* theta-Al2O3 [C2/m, no. 12], H interstitial defect complexed with a N-for-O substitution, charge +1, spin 1/2, on the O site with 3 Al at a mean 1.79 Å, about C1 symmetry, nucleus: Al with 3 O at 1.72 to 1.85 Å and 1 N at 1.82 Å, 1.82 Å from the atom with the most spin: HSE06 hybrid DFT (remark: this charge is never the stable one) quadrupole coupling constant CQ(²⁷Al) 13.3 MHz, asymmetry parameter η 0.50, net spin within the atom's Voronoi cell 0.005 electrons, s-orbital spin population in the atom's PAW sphere -0.004 electrons, PAW-sphere p spin population of the atom -0.004 electrons, d-orbital spin population in the atom's PAW sphere 0.005 electrons
* Cl-adsorbed GaAs(110) (θ = 11.8 Cl/nm², initially adsorbate-free surface), removal of one surface atom as AsCl3(g), 1.35 nm² cell: rev-vdW-DF2//r²SCAN+rVV10 (remark: not checked against measurements; a rebuilt layer, which a real surface needn't reach; an upper bound) ΔE_rem (minimum over sites found, any ligands supplied by the surface) 2.53 eV
* hydrogen interstitial (H_i) in amorphous In-W oxide with In:W = 14:1, mean over sites: DD-PBE0 (remark: a learned potential made the glass; not checked against measurements; single trapped electrons weren't searched, and may be lower in hybrids) E_CBM − ε(+1/-1) (hydride only for q = -1) -0.88 eV
* vapor-phase ligand metathesis of RuH3(O)F with SiH4 giving RuH4(O) and SiH3F: ωB97M-V//ωB97X-D3(BJ) κ_Eck at 100 °C for the highest-lying TS 1, κ_Eck at 200 °C for the highest-lying TS 1, κ_Eck at 300 °C for the highest-lying TS 1, κ_Eck at 400 °C for the highest-lying TS 1
* wurtzite AlN doped with 33.3% Y on the cation sites, (0001) film at 0% biaxial strain, one quasi-random Al32Y16N48 cell, uniform polarization reversal through the layered hexagonal structure: r2SCAN meta-GGA (remark: not checked against measurements) transition-state energy for polarization switching, relative to the initial polar state 333.4 meV per formula unit, energy difference between the reversed and initial states at fixed dopant positions 1.3 meV per formula unit
* amorphous HfO2 surface at a coverage of 6.7 OH per nm², Mo atom (bonded to 4 N, and to 2 O of the surface) of intact adsorbed Mo(NMe2)4, coverage 0.84 per nm²: r²SCAN+rVV10 (remark: one small patch, and a learned potential made the glass; a lower magnetic state wasn't used; at best metastable, as a reacted form is lower) minimum Mo–N bond length 1.95 Å, longest Mo–N bond length 2.22 Å, distance from Mo to the nearest surface O atom 2.19 Å, Mo-O bond length to surface (max) 2.31 Å, z coordinate relative to the highest non-hydrogen atom of the slab without adsorbate 0.4 Å
* CoSi [P213], B20 structure, in tension along [110], other stresses relaxed: DFT (PBEsol) (remark: the same calculation in r2SCAN missed its lab check) ideal tensile strength σ_ideal at the first Cauchy stress maximum 25.9 GPa
* gaseous SiPhCl3, name: trichloro(phenyl)silane: G0W0@ωB97X-D3(BJ)//ωB97X-D3(BJ) binding energy of occupied level 7, counted from the highest, with levels of like energy grouped 12.8 eV, binding energy of occupied level 8, counted from the highest, with levels of like energy grouped 13.1 eV, binding energy of occupied level 9, counted from the highest, with levels of like energy grouped 13.1 eV, binding energy of occupied level 10, counted from the highest, with levels of like energy grouped 14.5 eV, binding energy of occupied level 11, counted from the highest, with levels of like energy grouped 14.6 eV, binding energy of occupied level 12, counted from the highest, with levels of like energy grouped 14.9 eV
* Ru in the core of the Σ13 (431)[-111] STGB in FCC Cu, substituting for Cu, 1.02 solute atoms per nm²: PBEsol + Landauer transport (remark: the same calculation in r2SCAN missed its lab check on pure metals' clean boundaries; what a magnetic solute adds depends strongly on the functional; the functionals differ on the solute's moment; may not be converged; its magnetic state is unsure) impurity-induced excess boundary resistance (resistance × area) 0.162 fΩ m², resistance-area product 0.303 fΩ m², average reflection probability R 26.0 %, Landauer conductance divided by cross-sectional area 0.8572 ×10¹⁵ S/m²
* amorphous indium gallium zinc oxide with an atomic ratio of In:Ga:Zn = 10:1:1, O atom (bonded to 2 In and 1 Ga; 2.85 Å from the defect) at interstitial H (charge -1; as H on metal; nearest metals In at 1.8 Å, Ga at 2.3 Å, In at 2.9 Å, In at 2.9 Å and In at 3.7 Å): LAK on r²SCAN geometries (remark: such values missed their lab check; a learned potential made the glass; usually not the lowest form at this charge) ¹⁷O C_Q -4.00 MHz
* a-GaZnO (Ga:Zn = 1:1), O atom (bonded to 2 Ga and 2 Zn; to 2 Ga and 1 Zn without the defect; 2.68 Å from the defect) at an O vacancy holding two H (charge +2; as one H on metal and a hydroxyl; the missing O was bonded to 2 Ga and 1 Zn; nearest metals Zn at 1.7 Å, Ga at 1.8 Å, Ga at 3.0 Å, Ga at 3.1 Å and Ga at 3.6 Å): LAK on r²SCAN geometries (remark: such values missed their lab check; a learned potential made the glass; includes a lasting rearrangement of the glass) ¹⁷O C_Q 2.52 MHz
* an N dangling bond (backed by two Al and one Ga) with Se in place of the N near the interface of SiO2 on the polar faces of Al0.25Ga0.75N, 1.0 Å into the Al0.25Ga0.75N from interface 2, the N face, (000-1), of Al0.25Ga0.75N against SiO2: HSE06 hybrid DFT (remark: one site in one model; shallow levels aren't counted; includes a wider rearrangement of the stack; its depth differs with its charge) stable charge state q at EF = EV (Al0.25Ga0.75N) 2 e, stable charge state at the CBM of Al0.25Ga0.75N 0.00 e
* single Ti adatom on diamond(111) passivated by one H per top-layer C atom: r²SCAN+rVV10 (remark: this method missed its lab check on metal adatoms) E_ads (vs. isolated atom, negative = bound) -0.311 eV
* saddle point for the gas-phase SiCl(NH2)3 + NH3 → Si(NH2)4 + HCl protonolysis reaction, singlet path, step 1 of 2: ωB97X-D3(BJ) imag. freq. (abs. value) 107 1/cm, sum of Hirshfeld charges on the atoms of the first reactant -0.34 e
* a bilayer of α-In2Se3-type Al2Te3 (fourfold side down) on α-In2Se3-type Al2Te3 (fourfold side up) in AcBbA BaAcB stacking, sites lettered from the bottom, anions in capitals: rev-vdW-DF2 (remark: not checked against measurements; sensitive to the choice of valence shells) interlayer gap Δz between the interfacial atomic planes 3.523 Å
* bilayer of GaSe-type Ga2SSe (S-Ga-Ga-Se from the bottom) sliding from AbbA BaaB to AbbA CbbC stacking, sites lettered from the bottom, anions in capitals: r²SCAN+rVV10 (remark: not checked against measurements) Eb,slide out of AbbA CbbC stacking 11.75 meV per unit cell
* Zr [P63/mmc, no. 194], substitutional Mo solute on the Zr site at the (0001) deformation fault (I2): PBEsol on r²SCAN geometries (remark: not checked against measurements; a lower structure may be missing) segregation energy at the site closest to the fault plane (negative = bound) -0.046 eV, ΔE_seg (most favorable site near the fault, negative = segregation favored) -0.196 eV
* (101)-oriented alpha-cristobalite SiO2 with 4.9 Q3 Si-OH surface sites per nm², loss peak (mostly the O-H stretch of OH bonded to Hf; the lower in wavenumber of 2 such) in the infrared difference spectrum (after less before, reacting groups only, field normal to the surface, 20 cm-1 line width) of the step Hf-O-H* + GaMe3 → Hf-O-GaMe2* + CH4 (earlier: HfCl4 binds at O-H and loses Cl as HCl, then H2O replaces the grafted group's Cl with OH, releasing HCl (three times)), 1.6 nm² cell: r²SCAN+rVV10 (remark: not checked against measurements; the product may have lower forms) integrated IR intensity of a single line as high as the loss peak, per cell 19 km/mol
* amorphous indium gallium zinc oxide with an atomic ratio of In:Ga:Zn = 1:3:6, Zn atom (bonded to 4 O; 3.50 Å from the defect) at interstitial H (charge -1; as a hydroxyl; nearest metals Zn at 2.4 Å, Ga at 2.4 Å, Zn at 2.5 Å, Zn at 2.6 Å and Ga at 2.6 Å): HSE06 on r²SCAN geometries (remark: such values missed their lab check; a learned potential made the glass; metals trap two of the electrons, and in HSE06 such forms are almost never as stable as charge +1; includes a lasting rearrangement of the glass) ⁶⁷Zn NMR quadrupolar coupling parameter C_Q 34.2 MHz
* amorphous indium gallium zinc oxide with an atomic ratio of In:Ga:Zn = 3:1:2, O atom (bonded to 4 In; 2.75 Å from the defect) at an O vacancy with one H 3.3 Å away (charge -1; as H on metal; the missing O was bonded to 3 In and 1 Zn; the metals nearest to the vacant site are In at 1.7 Å, In at 2.1 Å, In at 2.5 Å, In at 2.7 Å and Zn at 3.7 Å): r2SCAN meta-GGA (remark: such values missed their lab check; a learned potential made the glass; it may ionize in a larger cell; metals trap two of the electrons, and in HSE06 such forms are almost never as stable as charge +1) ¹⁷O C_Q 2.72 MHz, electric field gradient asymmetry parameter 0.62
* reaction Cu(hfac)(vtms)(g) + 2 Al(CH3)3(g) → CuAl2(s) + vtms(g) + 11/16 CF2CCHCCF(g) + 63/16 CH3F(g) + 2 CO(g) + 13/8 CH4(g), hfac: hexafluoroacetylacetonate, vtms: vinyltrimethylsilane, SiC5H12: optB88-vdW//rev-vdW-DF2 (remark: this method missed its lab check, putting depositions too far uphill) ΔE_elec of reaction 4.45 eV, Gibbs free energy change at 200 °C for gaseous reactants and products each at 1 bar 0.05 eV, Gibbs free energy change at 300 °C for gaseous reactants and products each at 1 bar -0.83 eV, Gibbs free energy change at 400 °C for gaseous reactants and products each at 1 bar -1.68 eV
* a-InGaO (In:Ga = 1:5), O atom (bonded to 3 Ga; 3.66 Å from the defect) at interstitial H (charge +1; as a hydroxyl; nearest metals Ga at 2.3 Å, Ga at 2.5 Å, Ga at 2.7 Å, In at 2.9 Å and In at 3.1 Å): LAK on r²SCAN geometries (remark: such values missed their lab check; a learned potential made the glass) ¹⁷O C_Q 3.58 MHz
* a-GaZnO (Ga:Zn = 1:2), O atom (bonded to 2 Ga and 1 Zn; 3.83 Å from the defect) at an O vacancy (charge +2; the missing O was bonded to 4 Zn; nearest metals Zn at 2.2 Å, Zn at 2.6 Å, Zn at 2.8 Å, Ga at 3.1 Å and Zn at 3.3 Å): r2SCAN meta-GGA (remark: such values missed their lab check; a learned potential made the glass; includes a lasting rearrangement of the glass) ¹⁷O C_Q 4.95 MHz, electric field gradient asymmetry parameter 0.36
* splitting of surface-bound CH3N(CH3)CH2C(CH3)O into surface-bound CH3N(CH3)CH2C(CH2)O and one hydrogen adatom on the nickel/silicon-terminated (010) face of NiSi (b the shortest axis, c the longest): rev-vdW-DF2 (remark: this method missed its lab check) transition-state energy relative to the adsorbed reactant 1.28 eV, transition-state energy relative to the gas-phase reactant -1.64 eV